Computed values

DFT (PBEsol) predicts that cubic Mo₄GaSe₈ has a formation energy of -0.6 eV/atom.
PBE+D4 predicts that RbLi2Sb (space group Fm-3m) has a formation energy of -0.4 eV/atom.
DFT (PBEsol) gives MgNi₄O₈ (space group R3̄m, no. 166) a formation energy of -1.1 eV/atom.
DFT (PBE) predicts that Li₄AgCuAs₂ (space group R3m, no. 160) has a formation energy of -0.5 eV/atom.
RPBE gives HfNbV2O8 (space group C2/m) (remark: doubtful: it includes the strain energy of another functional's geometry) a formation energy of -2.6 eV/atom.
PET-MAD-S 1.6 (machine-learned potential) predicts that LiZnF₃ (space group Cmcm, no. 63) has a formation energy of -2.8 eV/atom.
DFT (PBEsol) predicts that MnFe2CoB2 (space group Cmm2) has a formation energy of -0.4 eV/atom.
DFT-LDA predicts that Ag₃In₂CoO₆ (space group C2/m, no. 12) (remark: doubtful: it includes the strain energy of another functional's geometry) has a formation energy of -1.2 eV/atom.
DFT (r2SCAN) gives RuMnCoSi (space group F4̄3m, no. 216) a formation energy of -0.5 eV/atom.
PET-OMat-S (machine-learned potential) gives GaB₂Sb₃ (space group P3m1, no. 156) a formation energy of 0.4 eV/atom.
PBE+U gives CuCoAsO4 (space group Cmcm) a formation energy of -1.3 eV/atom.
PBE+D3(BJ) gives NbReS₃Te (space group P3m1, no. 156) a formation energy of -0.6 eV/atom.
DFT (PBEsol) predicts that Hg₃Te₂S (space group P3̄m1, no. 164) has a formation energy of 0.0 eV/atom.
r²SCAN+D3(BJ) gives Ca2OI2 (space group Cmmm) (remark: doubtful: it includes the strain energy of another functional's geometry) a formation energy of -2.3 eV/atom.
DFT (PBEsol) predicts that Al2TaSbO8 (space group Cm) has a formation energy of -2.5 eV/atom.
BLYP predicts that ordered Hf₀.₃₇₅Ti₀.₆₂₅N (space group P4/mmm, no. 123) (remark: doubtful: it includes the strain energy of another functional's geometry) has a formation energy of -1.6 eV/atom.